| Compound | Symmetry | System | Functional | Cell volume per atom [A^3/atom] |
|---|---|---|---|---|
| CsH2N | Cm | +2% biaxial strain in the (100) plane | LDA | 17.0 |